Simulation summary

Crystal, Space group, System, Method, net spin magnetization integrated over the cell [μB], Maximum local spin moment [μB]
K2LiNiF6, Fm-3m, "Cs-for-K substitution, site fraction 1/6", HISS, 3, 0.862